First-principles data

## triclinic Al₇GaLa₇PbO₂₄(101) surface [#1]
r²SCAN results
E_surf: 1.51 J m-2